Calculated properties

PBEsol gives the (010) face of AlIn2Sb3 (Cm, monoclinic) (8.6 Å film) an avg. NN distance r_NN of 2.844 Å, a distance between the top and bottom atomic planes of the slab of 6.155 Å and a minimum nearest-neighbour distance of 2.722 Å.

HSE06 gives a (010)-cut slab of Sc6SiSe5 (about 12 Å thick ({110} on the underlying cubic axes), with Fe for the outermost Sc) a theoretical energy gap of 0.00 eV.

SG4 predicts that the (11-20) face of PdTi2N (P63/mmc, hexagonal) (7.4 Å film) (remark: doubtful: it includes the strain energy of another functional's geometry) has a surface formation energy of 2.33 J m⁻².

r2SCAN gives a substitutional nickel impurity at the gallium site (Ni(Ga)) in D03 GaFe3 (1 in 8) a substitution energy of 0.01 eV.

r2SCAN+SOC predicts that the (001) face of Pd2SrSb (Pnma, orthorhombic) (9.5 Å film) has a theoretical energy gap of 0.00 eV.

HSE06 gives a substitutional iridium impurity at the cobalt site (Ir(Co)) in Cu3Co2Hf3 (P31m, trigonal) (1 in 6) a substitution energy of -1.53 eV.

BLYP predicts that a (110)-cut slab of OsTaSb (about 13 Å thick (on the ordered crystal's own axes)) has a theoretical energy gap of 0.00 eV.

LDA predicts that a substitutional antimony impurity at the titanium site (Sb(Ti)) in Al2Ti (I41/amd, tetragonal) (1 in 8) (remark: doubtful: it includes the strain energy of another functional's geometry) has a substitution energy of 2.59 eV.

vdW-DF-C09 gives Ga3AlP2NAs (Pm) (remark: doubtful: it includes the strain energy of another functional's geometry) an enthalpy of mixing ΔH_mix from the Pm end members Ga3AlP3As and Ga3AlN3As of 103.3 meV atom⁻¹.

r2SCAN predicts that a substitutional germanium impurity at the aluminum site (Ge(Al)) in NbTiAlO6 (Cc, monoclinic) (1 in 4) has a M_tot per cell of 1 Bohr magnetons and a largest atomic spin magnetic moment of 0.411 Bohr magnetons.

HSEsol gives Cu2CdSiSe3Te (Cm) a theoretical energy gap of 1.31 eV.

PBEsol predicts that MoAl2 (Cmcm) has a DOS near E_F (about ±0.2 eV) of 0.299 states/eV per atom, an isotropic shear modulus μ (Hill approximation) of 103.6 GPa, a polycrystalline Young's modulus (Hill) of 254.4 GPa, a Poisson's ratio ν_H in the Hill approximation of 0.228, a v_L (polycrystal) of 7.268 km/s and a transverse acoustic velocity v_T in polycrystalline form of 4.313 km/s.

WC predicts that a substitutional silver impurity at the strontium site (Ag(Sr)) in strontium dialuminate (C2/c, monoclinic) (1 in 4) (remark: doubtful: it includes the strain energy of another functional's geometry) has a substitution energy of 8.16 eV.

TM predicts that the (001) surface of AuSnSb (P213) (6.6 Å film) (remark: doubtful: it includes the strain energy of another functional's geometry) has a surface formation energy of 0.65 J m⁻².

HSE06 gives the (100) face of Nb3N (Pnma, orthorhombic) (5.5 Å film) a WF of 3.65 eV.

HSE06 predicts that Nb3Ti (Fm-3m, cubic) (remark: doubtful: it includes the strain energy of another functional's geometry) has a formation enthalpy of 0.08 eV/atom.

r2SCAN+SOC gives Nb substituting for Ti (site 1 of 2) in Ti2VMoC4 (R3m) (1 in 8) (remark: doubtful: the cells may differ in a second way, such as a distortion that only some of them made, so their differences needn't come from the stated change) a DOS near E_F (about ±0.4 eV) of 0.333 states/eV per atom.

SCAN+rVV10 predicts that a neutral interstitial boron atom (B(i)) in Cu13Pd3 (Amm2, orthorhombic) (32-atom cell) has a DOS near E_F (about ±0.4 eV) of 0.280 states/eV per atom.

r2SCAN predicts that HgCs2F5 (P4/mmm, tetragonal) has an a-axis lattice constant of 6.378 Å and a lattice parameter c of 4.592 Å.

LDA gives a freestanding sheet of ordered PtSe1.5Te0.5 (Pm, monoclinic) (2 layers) (remark: doubtful) an electron affinity χ of 4.55 eV.

optB86b-vdW gives Pb20SnS15Se6 (Cm, monoclinic) a theoretical width of the largest electronic gap close to E_F of 0.205 eV and a theoretical energy of the lowest unoccupied state relative to the highest occupied state of 0.205 eV.

HSE06 predicts that the (110) face of BaO6Br2 (C2/c, monoclinic) (12.3 Å film) has an electron affinity χ of 1.74 eV.

SG4 predicts that the (11-20) face of ordered Cs0.2Rb0.8I (R-3m, rhombohedral) (7.8 Å film) has an electron affinity χ of 1.63 eV.

PBEsol predicts that a neutral molybdenum-on-tantalum antisite defect (Mo(Ta)) (site 2 of 2) in Mo3Ta4 (R-3m, rhombohedral) (28-atom cell) has a DOS near E_F (about ±0.4 eV) of 0.713 states/eV per atom.

PBEsol gives Cu5AuPt2 (I4/mmm, tetragonal) a DOS near E_F (about ±0.4 eV) of 0.438 states/eV per atom.

r2SCAN predicts that the (010) surface of GeSiO4 (Cmmm) (15.3 Å film) has an electron affinity χ of 4.92 eV.

PBEsol gives a (100)-cut slab of Ga3ZnY (about 8 Å thick, with Sn for the outermost Ga) a WF of 3.90 eV.

HSE06 predicts that the (001) face of thallium manganese trichloride (Pnma, orthorhombic) (21.7 Å film) has an avg. NN distance r_NN of 2.634 Å, a distance between the top and bottom atomic planes of the slab of 20.84 Å and a minimum nearest-neighbour distance of 2.430 Å.

HSE03+SOC predicts that the (10-10) surface of LaScPd2Ga2 (P-3m1) (15.4 Å film) has a WF of 4.20 eV.

PBEsol gives the (11-20) face of InZr2N (R-3m, rhombohedral) (9.8 Å film) a DOS near E_F (about ±0.2 eV) of 0.439 states/eV per atom.

r2SCAN predicts that Ga3MnY2 (P63/mmc, hexagonal) has a DOS near E_F (about ±0.4 eV) of 0.547 states/eV per atom, a spin polarization around the Fermi energy of 7.48 % and a largest atomic spin magnetic moment of 3.823 Bohr magnetons.

PBEsol predicts that the (110) surface of Mn2RuSn (F-43m) (4.3 Å film) has a surface formation energy of 1.83 J m⁻².